Computed values

compound, case, method, remark, result
Ru(0001) with 4.0 Br per nm² on its terrace, "etch step *RuBr + *Br → RuBr2(g) (the Ru is an adatom, and takes Br from the terrace), 1.01 nm² cell", RPBE//r2SCAN+rVV10, not checked against measurements; a higher saddle may lie on the way; the open-shell product is less sure, "overall barrier (largest rise from any state to a later one, desorption included) 3.64 eV"
4H-SiC (P63mc) with Sb on 2.08% of the Si sites (1.0×10²¹ cm⁻³), "periodic array of neutral dopants, site beside 4 C (hexagonal), at the undoped r2SCAN lattice, site symmetry 3m, no spin-orbit coupling", LAK on r2SCAN geometries, "the same calculation in HSE06 missed its lab check; another form is close in energy, and other methods may prefer it", theoretical change in the band gap on doping (between the host-like band edges) -0.047 eV
wurtzite-type AlN with zinc substituted on 25% and titanium on 25% of the cation sites, "no applied stress, one SQS realization with cell contents Al24Zn12Ti12N48, uniformly poled (one domain)", r2SCAN+rVV10, not checked against measurements, elastic constant C11 312 GPa; elastic constant C12 142 GPa; elastic constant C13 127 GPa; elastic constant C33 268 GPa; elastic constant C44 86 GPa
gas-phase ion-pair formation e⁻ + nPr → C2H4⁺ + CH3⁻ + e⁻, parent molecule: propyl radical, B2GP-PLYP-D3(BJ)//ωB97X-D3(BJ), not checked against measurements, thermochemical threshold energy at 0 K 11.30 eV
4H-SiC, "O_C, 4H crystal, hexagonal (h) carbon lattice site, Q = +1, electron spin 1/2, roughly Cs defect geometry", r2SCAN on HSE06 geometries, -, net spin on all the C atoms 0.19 electrons; net spin on all the O atoms 0.11 electrons; net spin on all the Si atoms 0.70 electrons
bare Cu(111) surface, "reaction C4H10N* → C4H9N + H* at a full inhibitor layer of butylamine (bound by BuNH2 → C4H10N* + ½ H2; 6.1 per nm²), surface cell area 1.48 nm²", transition-state theory on r2SCAN+rVV10, this method missed its lab check on layers' densities and losses, Arrhenius activation energy of the forward reaction (250 °C) 1.01 eV; log10 of the prefactor of the forward reaction in s⁻¹ (250 °C) 13.4; log10 of the rate constant of the forward reaction in s⁻¹ (250 °C) 3.7; log10 of the reverse rate constant in s⁻¹ (250 °C) 8.0; Arrhenius activation energy of desorption of the gaseous product (250 °C) 0.82 eV; log10 of the prefactor of desorption of the gaseous product in s⁻¹ (250 °C) 18.1
amorphous Al2O3 film surface with an areal OH density of 7.2/nm², "reaction HCOOH → CHO2* + H*, surface cell area 1.11 nm²", r2SCAN+rVV10, not checked against measurements; one patch of a glass that a learned potential made; the slab has a lower form, reaction energy (from the separated reactants to the adsorbed products) -1.43 eV
O⁺ fragment ion production via e⁻ + AsO2H → As(O)H + O⁺ + 2e⁻ in the gas phase, -, ωB97M-V//ωB97X-D3(BJ), not checked against measurements, thermochemical threshold energy at 0 K 17.24 eV
reactant complex of the gas-phase reaction Hf(CH3O)(MeCp)2(CH3) + SiH3NHSiH3 → Hf(N(SiH3)2)(CH3O)(MeCp)2 + CH4, singlet; second reactant: a molecular model of an imide bridge; surface modeled: silicon nitride, ωB97X-D3(BJ), -, Hf-C distance (bond that the reaction breaks) 2.27 Å; Hf-C Mayer bond order (bond that the reaction breaks) 1.10; H-N distance (bond that the reaction breaks) 1.02 Å; H-N Mayer bond order (bond that the reaction breaks) 0.81; Hf-N distance (bond that the reaction forms) 4.11 Å; Hf-N Mayer bond order (bond that the reaction forms) 0.05
"polar orthorhombic (Pca21) HfO2 with Zr on 75% of the cation sites, with the dopants filling adjacent cation planes in turn, normal to the polar phase's c axis", "stress-free, Zr24Hf8O64 cell, single domain, axis 1 the long one and 3 along the polarization as counted from fluorite", HSE06, not checked against measurements, elastic constant C11 363 GPa; elastic constant C22 410 GPa; elastic constant C33 402 GPa; elastic constant C23 132 GPa; elastic constant C13 103 GPa; elastic constant C12 139 GPa
"TiN(111), with a full layer of NH in the places of the next N", "reaction N-H* + HfCl4 → N-HfCl3* + HCl, 0.93 nm² cell", r2SCAN+rVV10, not checked against measurements, reaction energy (from the separated reactants to the adsorbed products) -1.64 eV; reaction energy (from the separated reactants to the separated products) -1.20 eV; desorption energy of the gaseous product 0.44 eV
otherwise clean Si(001)-2×1, "band of the Si-Si stretch of SiH2 bonded to two Si (mixed with the motion of the slab's own bonds; the lower in wavenumber of 2 such; one mode per cell) at the reacting site before the step SiH2* → Si* + H2(g) (bridging the two atoms of one dimer (Si and Si)), 2.4 nm² cell", r2SCAN+rVV10, "less sure, as it couples to atoms that were held", share of the named motion in the band 66 %